Calculations on the reaction Ru(C6H6)(tmm)* → Ru(cyclo[CCHCHCHCHCH])(tmm)* + H* on Ru(0001) precovered with 3.1 tmm per nm² (1.59 nm² cell, tmm: trimethylenemethane) with harmonic transition-state theory on rev-vdW-DF2 (remark: this method missed its lab check on clean surfaces' barriers; the barrier may be too high, as the path starts above the reactants' lowest state; may be too fast, as any rise to the separated fragments isn't counted) yield a log₁₀ of the forward rate constant kf (s⁻¹) at 200 °C of -5.7, a log₁₀ of the forward rate constant kf (s⁻¹) at 300 °C of -2.6, a log₁₀ of the forward rate constant kf (s⁻¹) at 400 °C of -0.4 and a log10 of the reactive sticking probability at 300 °C, assuming no blocking by the layer of -15.2.

With harmonic transition-state theory on optB88-vdW//rev-vdW-DF2, we obtain for Al(CH3)2Cl(a) → Al(CH3)Cl(a) + CH3(a) on Al-terminated RuAl(100) with 6.5 adsorbed CH3 per nm² (simulation cell of 1.07 nm² in the surface plane) (remark: the same calculation in rev-vdW-DF2 missed its lab check on clean surfaces' barriers; an adsorbed state may be short-lived; the saddle has no imaginary mode on a rigid slab; the layer rearranges into a higher form than its reference, and a lower one may exist; may be too fast, as any rise to the separated fragments isn't counted) a log₁₀ of the forward rate constant kf (s⁻¹) at 200 °C of -5.5, a log₁₀ of the forward rate constant kf (s⁻¹) at 300 °C of -2.8 and a log₁₀ of the forward rate constant kf (s⁻¹) at 400 °C of -0.9.

Calculations on the CH3C(O)2CC(O)O* fragmentation step giving CH3C(O)O* + CC(O)O* on an Rh(100) slab with harmonic transition-state theory on RPBE//rev-vdW-DF2 yield a log₁₀ of the forward rate constant kf (s⁻¹) at 200 °C of 7.8, a log₁₀ of the forward rate constant kf (s⁻¹) at 300 °C of 8.8, a log₁₀ of the forward rate constant kf (s⁻¹) at 400 °C of 9.6 and a lg(k_rev/s⁻¹) at 300 °C, site-normalised, unit coverages of -6.7.

With harmonic transition-state theory on rev-vdW-DF2, we obtain for the reaction Co(tmeda)Cl* → CoCl* + tmeda* on Co/Si-terminated CoSi2(110) (tmeda: tetramethylethylenediamine) (remark: this method missed its lab check on barriers; DFT didn't follow the whole path) a log₁₀ of the forward rate constant kf (s⁻¹) at 200 °C of 3.9, a log₁₀ of the forward rate constant kf (s⁻¹) at 300 °C of 5.4, a log₁₀ of the forward rate constant kf (s⁻¹) at 400 °C of 6.5 and a lg(k_rev/s⁻¹) at 300 °C, site-normalised, unit coverages of -0.9.